Computed values

Q: What does DFT-PBE give for Pt2GeSi [Pmc21] (-4.5% uniaxial strain along [010], other dimensions held)?
A: The density of states within about 0.2 eV of the Fermi level is 0.231 states/eV per atom, the energy relative to the unstrained cell is 26.28 meV/atom and the uniaxial stress, positive in tension is -12.03 GPa.

Task: estimate the DFT (r2SCAN) result for Ti2SiGe [Pmma] (+1% biaxial strain in the (010) plane).
Answer: density of states within about 0.2 eV of the Fermi level 0.392 states/eV per atom, energy relative to the unstrained cell 2.054 meV/atom and mean in-plane stress, positive in tension 1.831 GPa

Task: estimate the DFT-PBEsol result for TaWCu6 [P4/mmm, tetragonal].
Answer: density of states within about 0.2 eV of the Fermi level 0.569 states/eV per atom

Q: What does DFT (LDA) give for delta2-MoN (ε_biax = +4.5% in the (0001) plane)?
A: The density of states within about 0.2 eV of the Fermi level is 0.522 states/eV per atom and the mean Fermi velocity is 6.137 10⁵ m/s.

Task: estimate the revPBE result for BiFeS3 [R3m, rhombohedral] (external pressure of 8 GPa).
Answer: density of states within about 0.2 eV of the Fermi level 0.628 states/eV per atom, spin polarisation near the Fermi level -26.73 % and largest spin moment on one atom 1.401 μB

Q: What does PBE+D3(BJ) give for RbC8 [P6/mmm, hexagonal]?
A: The density of states within about 0.2 eV of the Fermi level is 0.232 states/eV per atom.

Q: What does DFT (r2SCAN) give for rock salt HfC (ε_biax = +1% in the (001) plane)?
A: The density of states within about 0.2 eV of the Fermi level is 0.130 states/eV per atom.

Q: What does MS2 give for Fe3Al [Fm-3m, cubic]?
A: The density of states within about 0.2 eV of the Fermi level is 1.033 states/eV per atom, the mean Fermi velocity is 2.691 10⁵ m/s, the spin polarisation near the Fermi level is -55.73 % and the largest spin moment on one atom is 2.338 μB.
Measurements on it find an ordered moment of 2.14 μB (ordered bcc, for Fe, Fe site with eight Fe neighbours).

Task: estimate the DFT-PBEsol result for SrCaRu2O6 [Amm2, orthorhombic].
Answer: density of states within about 0.2 eV of the Fermi level 0.639 states/eV per atom

Task: estimate the DFT-PBEsol result for Co2PdNi2 [R-3m, rhombohedral] (ε_biax = +1% in the (0001) plane).
Answer: density of states within about 0.2 eV of the Fermi level 1.270 states/eV per atom, spin polarisation near the Fermi level -73.70 %, largest spin moment on one atom 1.777 μB, energy relative to the unstrained cell 3.052 meV/atom and mean in-plane stress, positive in tension 4.273 GPa

Task: estimate the DFT-PBE result for Hf2CN [P4/mmm, tetragonal] (ε_biax = +1% in the (100) plane).
Answer: density of states within about 0.2 eV of the Fermi level 0.226 states/eV per atom, mean Fermi velocity 8.863 10⁵ m/s, energy relative to the unstrained cell 4.113 meV/atom and mean in-plane stress, positive in tension 5.482 GPa

Q: What does DFT-PBEsol give for a nanosheet of HfTaTe4?
A: The density of states within about 0.2 eV of the Fermi level is 0.496 states/eV per atom.

Q: What does AM05 give for RuAs [Pnma]?
A: The density of states within about 0.2 eV of the Fermi level is 0.729 states/eV per atom.

Task: estimate the MS2 result for body-centered cubic Pt.
Answer: density of states within about 0.2 eV of the Fermi level 0.884 states/eV per atom, mean Fermi velocity 7.408 10⁵ m/s and energy relative to the fcc structure 100.0 meV/atom

Q: What does DFT (r2SCAN) give for NbCu [P-6m2, hexagonal]?
A: The density of states within about 0.2 eV of the Fermi level is 0.747 states/eV per atom and the mean Fermi velocity is 5.360 10⁵ m/s.

Task: estimate the DFT-PBEsol result for Mg4NSbI2 [I-4m2, tetragonal] (remark: doubtful).
Answer: density of states within about 0.2 eV of the Fermi level 0.040 states/eV per atom